In on Si's site with added H near the interface of SiO2 on Si0.75Ge0.25(001) strained to Si, 3.5 Å deep in Si₀.₇₅Ge₀.₂₅, measured from interface 1 | HSE06 hybrid DFT (remark: one site in one model; shallow levels aren't counted) | defect charge q stable over the whole Si₀.₇₅Ge₀.₂₅ bandgap 0.00 e